Simulation summary

We ran HSE06 hybrid DFT on the complex formed by Ga on a lattice site and B on a lattice site in diamond cubic Si (Fd-3m, cubic) (charge -1, spin 1/2, about C3v symmetry, nucleus: Ga with 1 B at 2.32 Å and 3 Si at 2.42 to 2.43 Å, part of the defect, 2.32 Å from the atom with the most spin) (remark: probably depends on the cell's size; the isotropic part lacks core polarization) and found that its isotropic ⁶⁹Ga hyperfine coupling a is -5.97 MHz and its axial ⁶⁹Ga hyperfine coupling b (A∥ = a + 2b) is 46.5 MHz. We ran transition-state theory on RPBE//r2SCAN+rVV10 on the reaction H* + H* → H2(g) (recombinative desorption) at the two atoms of one dimer (Ge-H and Ge-H) on otherwise Cl-passivated Ge(001)-2×1 surface (2.56 nm² surface cell) (remark: r2SCAN+rVV10 missed its lab check on barriers) and found that its log10 of the rate constant of crossing the barrier in s⁻¹ (300 °C) is -2.4, its log10 of the rate constant of crossing the barrier in s⁻¹ (400 °C) is 0.0 and its log10 of the rate constant of crossing the barrier in s⁻¹ (500 °C) is 1.8. When a kink in the step along [011] on the (100) surface of Cu (Fm-3m) (unreconstructed, from the vicinal (11 -2 1) surface with kinks 7.6 Å apart and terraces 9.3 Å wide) is calculated with DFT (PBEsol), the lowering of the kink energy by relaxation is 16 meV and the number of missing neighbours per kink (within 3.03 Å, beyond the straight step's) is 1. We ran scalar-relativistic r2SCAN on a two-atom system of uncharged Co and Os in free space (most stable electronic state found) and found that its highest occupied orbital energy (1.4 Å apart) is -4.08 eV, its highest occupied orbital energy (1.5 Å apart) is -4.50 eV, its highest occupied orbital energy (1.6 Å apart) is -4.55 eV, its highest occupied orbital energy (1.8 Å apart) is -4.68 eV and its highest occupied orbital energy (2 Å apart) is -4.07 eV. When the reaction O-H* + ZrCl4 → O-ZrCl3* + HCl on amorphous HfO2 with 6.7×10¹⁴ OH/cm² (1.19 nm² slab cell, gas phase at 10 Pa) is calculated with transition-state theory on optB88-vdW//r2SCAN+rVV10 (remark: r2SCAN+rVV10 missed its lab check on sticking probabilities; one patch of a glass that a learned potential made; with estimated vibrations), the log10 of the reaction probability per collision (250 °C) is 0.0. When an O vacancy holding two H (charge +1; as two H on metals; the missing O was bonded to 3 Ga and 1 Zn; nearest metals Ga at 1.8 Å, Ga at 2.0 Å, Ga at 2.4 Å, Zn at 2.5 Å and Ga at 3.5 Å) in a-In–Ga–Zn–O with cation ratio In:Ga:Zn = 1:4:1 is calculated with HSE06 hybrid DFT (remark: not checked against measurements; a learned potential made the glass; the structure isn't a minimum in HSE06), the energy relative to the mean of the two neighbouring charge states (positive if this form is never stable) is 2.24 eV. We ran r2SCAN ΔSCF on r2SCAN+rVV10 geometries on a C atom (in C6H15O3Si; bonded to 2 H, O and C; C-O 1.44 Å, C-C 1.51 Å; one of 2 alike) of the adsorbed product of the step O-H* + Si(OEt)4 → O-Si(OEt)3* + EtOH on amorphous InGaZnO4 with 6.9 OH per nm² (coverage 0.86 per nm²) (remark: its lab check passed, but had no case like this; one small patch, and a learned potential made the glass; the surface is metastable, as it has a lower form; the product may have lower forms) and found that its core-level C 1s binding energy (from the vacuum level of the adsorbate-free surface, calibrated to one measured line) is 291.53 eV. We ran r2SCAN ΔSCF on r2SCAN+rVV10 geometries on a Si atom (in a molecule with no bond to the surface; bonded to 3 O and C) of intact adsorbed SiPh(OMe)3 on (101) face of alpha-cristobalite SiO2 carrying 4.9 hydroxyls per square nanometre as single silanols (surface coverage 0.61 nm⁻²) (remark: its lab check passed, but had no case like this) and found that its core-level Si 2p3/2 binding energy (from the vacuum level of the adsorbate-free surface, calibrated to one measured line) is 108.04 eV, its core-level Si 2p3/2 binding-energy shift (relative to the substrate's own line) is -0.61 eV, its initial-state part of the Si 2p3/2 shift (relative to the substrate's own line) is -0.31 eV and its final-state (screening) part of the Si 2p3/2 shift (relative to the substrate's own line) is -0.30 eV. When the aqueous conversion of [Ca(C3H2O4)(H2O)7] (square antiprismatic, singlet, ligand bound by 1 carboxyl O) to [Ca(C3H2O4)(H2O)6] (capped trigonal prismatic, singlet, ligand bound by 1 carboxyl O) (balanced by liquid water; ligand, in any protonation state: malonate) is calculated with ωB97M-V/SMD//B3LYP-D4 with no outer waters (remark: not checked against measurements), the standard Gibbs energy change at 25 °C is 0.4 kJ/mol. When an antiparallel bilayer of HfSe2 sliding from AbC AcB to AbC BaC stacking (under a vertical pressure of 1 GPa, sites lettered from the bottom, anions in capitals) is calculated with rev-vdW-DF2 (remark: the same calculation in r2SCAN+rVV10 missed its lab check; sensitive to the choice of valence shells), the width of a shear domain wall (Frenkel-Kontorova model) is 3.67 nm. When the complex formed by an interstitial H atom and an interstitial H atom in 2H-WSe2 (2H polytype, at the measured lattice, charge 0, atom: Se with 3 W at 2.50 to 2.52 Å, 2.2 Å from the defect) is calculated with HSE06 ΔSCF on r2SCAN geometries (remark: such values missed their lab check, which had only other elements), the core-level Se 3d binding-energy shift (relative to the perfect crystal) is 0.05 eV. We ran rev-vdW-DF2 on Mo(321) with adsorbed Mo(CO)6 (remark: this method missed its lab check on binding energies; some starts fell apart, so it may be short-lived) and found that its harmonic free energy of adsorption at 10 Pa (200 °C) is -3.91 eV, its harmonic free energy of adsorption at 10 Pa (300 °C) is -3.58 eV and its harmonic free energy of adsorption at 10 Pa (400 °C) is -3.25 eV.